First-principles data

1. otherwise clean AlN(10-10), reaction SiH3* → SiH2* + H* (decomposition of an adsorbed fragment; the group's H moves to a surface Al atom that is three or more bonds from its site, and its Si atom bonds to a surface N atom that is two bonds from its site) at two bonded surface atoms (Al-H and N-SiH3), A_cell = 1.23 nm²: transition-state theory on r2SCAN+rVV10 (remark: this method missed its lab check on barriers) log10 of the first-order rate constant for barrier crossing in 1/s at 1100 °C 8.1, log10 of the first-order rate constant for barrier crossing in 1/s at 1350 °C 8.8, log10 of the first-order rate constant for barrier crossing in 1/s at 1600 °C 9.4
2. TiN(100) surface without adsorbates, reaction CoCp2 → Co(C5H5)* + C5H5* (dissociative adsorption), in-plane supercell area 1.16 nm²: transition-state theory on r2SCAN+rVV10 (remark: this method missed its lab check on barriers; its electronic state is in doubt) lg(k/s⁻¹), adsorbed state → TS, at 100 °C 5.2, lg(k/s⁻¹), adsorbed state → TS, at 200 °C 6.8, lg(k/s⁻¹), adsorbed state → TS, at 300 °C 7.9, lg(k/s⁻¹), adsorbed state → TS, at 400 °C 8.6
3. otherwise H-terminated Ge(001)-(2×1), reaction BCl2* + H* → BCl* + HCl(g) (elimination from an adsorbed fragment; the group's Cl leaves with the other site's H, and its B atom bonds to that site) at neighbouring atoms of two dimers in one row (Ge-BCl2 and Ge-H), in-plane supercell area 2.56 nm²: transition-state theory on RPBE//r2SCAN+rVV10 (remark: not checked against measurements; a higher saddle may lie on the way) log k (base 10, s⁻¹), 300 °C -7.5, log k (base 10, s⁻¹), 400 °C -4.3, log k (base 10, s⁻¹), 500 °C -2.0
4. (101)-oriented alpha-cristobalite SiO2 with a silanol number of 4.9 OH/nm2 (all single silanols), reaction O-GaMe2* + tBuOH → O-GaMe(OtBu)* + CH4 (co-reactant's ligand exchange; following O-H* + GaMe3 → O-GaMe2* + CH4; the grafted Ga is bonded to one O and one OH of the surface), A_cell = 1.63 nm²: transition-state theory on rev-vdW-DF2//r2SCAN+rVV10 (remark: r2SCAN+rVV10 missed its lab check on barriers) log10(kf/s⁻¹) at 100 °C starting from the adsorbed pre-reaction complex -0.3, log10(kf/s⁻¹) at 200 °C starting from the adsorbed pre-reaction complex 2.4, log10(kf/s⁻¹) at 300 °C starting from the adsorbed pre-reaction complex 4.2, log10(kf/s⁻¹) at 400 °C starting from the adsorbed pre-reaction complex 5.5
5. clean Si0.5Ge0.5(001)-(2×1) surface of a layer commensurate with the silicon lattice (−2.0% in-plane strain), reaction Sn (adatom) + Si (top layer) → Sn (top layer) + Si (adatom) (an adatom's exchange into the top layer), in-plane supercell area 2.36 nm²: transition-state theory on HSE06-D3(BJ)//r2SCAN+rVV10 (remark: not checked against measurements; a structure isn't fully relaxed; one random arrangement of the alloy) log k (base 10, s⁻¹), 400 °C -1.0, log k (base 10, s⁻¹), 600 °C 2.2, log k (base 10, s⁻¹), 800 °C 4.1, log k (base 10, s⁻¹), 1000 °C 5.5
6. Si0.5Ge0.5(100)-(2×1), with one Cl on each dimer atom, etch step (*Ge)2SiCl2 → the surface without it + SiCl2(g) (SiCl2 leaving; once the site has reacted with 1 HCl), at the Si that starts bonded to Cl at 2.05, Cl at 2.07, Ge at 2.40 and Ge at 2.41 Å, whose 2.41 Å bond breaks, whose 2.40 Å bond breaks, 1.22 nm² cell: transition-state theory on r2SCAN+rVV10 (remark: this method missed its lab check on barriers; includes the strain of a crowded layer; one random arrangement of the alloy; the products lie above the transition state; the saddle may be that of another motion) log10 of the first-order rate constant (s⁻¹) for crossing the reaction barrier at 25 °C -16.0, log10 of the first-order rate constant (s⁻¹) for crossing the reaction barrier at 250 °C -3.2, log10 of the first-order rate constant (s⁻¹) for crossing the reaction barrier at 600 °C 3.7
7. Si(100)-(2×1), with one Cl on each dimer atom, etch step (*Si)2(*SiCl)SiCl + H2O(g) → (*Si)2SiCl(OH) + *SiHCl (H2O breaking the Si-Si dimer bond), 1.18 nm² cell: transition-state theory on r2SCAN+rVV10 (remark: this method missed its lab check on barriers) log₁₀[k(25 °C)/s⁻¹] for reaction from the adsorbed complex -12.1, log₁₀[k(250 °C)/s⁻¹] for reaction from the adsorbed complex -1.7, log₁₀[k(600 °C)/s⁻¹] for reaction from the adsorbed complex 3.9
8. Ni(111) with a terrace Cl coverage of 4.8 nm⁻², etch step *NiCl + *Cl → NiCl2(g) (the Ni is an adatom, and takes Cl from the terrace), 0.83 nm² slab cell: transition-state theory on rev-vdW-DF2//r2SCAN+rVV10 (remark: not checked against measurements; another form of the site takes a further ligand with no barrier; the products lie above the transition state; the saddle may be that of another motion) base-10 logarithm of the rate constant over the barrier, in s⁻¹, at 25 °C 10.4, base-10 logarithm of the rate constant over the barrier, in s⁻¹, at 250 °C 11.4, base-10 logarithm of the rate constant over the barrier, in s⁻¹, at 600 °C 11.8
9. hydroxylated In2O3 (bixbyite) (111), 3.4 bridging OH/nm^2, reaction O-H* + O-InMe(dmp)* → (O)2In(dmp)* + CH4 (later ligand exchange; following O-H* + InMe2(dmp) → O-InMe(dmp)* + CH4; the grafted In is bonded to one O and one OH of the surface; dmp = 3-dimethylaminopropyl), in-plane supercell area 1.78 nm²: transition-state theory on r2SCAN+rVV10 (remark: this method missed its lab check on barriers; a lower path may exist; may be largely strain) log k (base 10, s⁻¹), 100 °C -9.3, log k (base 10, s⁻¹), 200 °C -4.4, log k (base 10, s⁻¹), 300 °C -1.3, log k (base 10, s⁻¹), 400 °C 1.0
10. β-Si3N4(0001) terminated with 6.0 NH2/nm² and 6.0 NH/nm², etch step (*N)2(*NH)Si(NH2) + HF(g) + H2O(g) → (*N)2SiF(NH2)···*NH2 + H2O(g) (HF adding across the Si-N back bond (to *NH), with H2O as the proton's relay), 1.50 nm² slab cell: transition-state theory on ωB97M-V//r2SCAN+rVV10 with a CCSD(T) cluster correction (remark: r2SCAN+rVV10 missed its lab check on barriers; a lower path may exist; the products lie above the transition state; this method's largest rise lies between other states) log10 of the rate coefficient in s⁻¹ for crossing the activation barrier from the adsorbed state, 25 °C -13.5, log10 of the rate coefficient in s⁻¹ for crossing the activation barrier from the adsorbed state, 250 °C -2.5, log10 of the rate coefficient in s⁻¹ for crossing the activation barrier from the adsorbed state, 600 °C 3.3
11. fivefold site of ScF3(100), ligand transfer F* + BBr3 → Br* + BFBr2, which hands Br to a top Sc atom (originally bonded to 5 F), 1.62 nm² slab cell: transition-state theory on RPBE//r2SCAN+rVV10 (remark: r2SCAN+rVV10 missed its lab check on barriers; a higher saddle may lie on the way; a lower path may exist; the saddle covers only a later part of the step) log10 of the rate coefficient in s⁻¹ for crossing the activation barrier from the adsorbed state, 150 °C 9.3, log10 of the rate coefficient in s⁻¹ for crossing the activation barrier from the adsorbed state, 250 °C 10.0
12. otherwise H-terminated GaN(0001), reaction B(C2H5)3(g) + NH2* → NH(B(C2H5)2)* + C2H6(g) (exchange with a surface group; the two bonds swap partners) at a surface Ga atom, H coverage of 3/4 monolayer, adjacent Ga-H group, surface supercell of 1.05 nm²: transition-state theory on rev-vdW-DF2//r2SCAN+rVV10 (remark: not checked against measurements; the surface rearranged as it relaxed) log10 of the rate constant in s⁻¹ from an intermediate at 700 °C 6.4, log10 of the rate constant in s⁻¹ from an intermediate at 900 °C 7.7, log10 of the rate constant in s⁻¹ from an intermediate at 1100 °C 8.6